Compound & Space group & System & Theory & Mean density of states in a window of roughly ±0.4 eV centred on E$_{F}$ [states/eV per atom] \\
\hline
Al$_{2}$Mg & I4/mmm & neutral aluminum on the magnesium site, 27-site supercell & DFT-PBE & 0.415 \\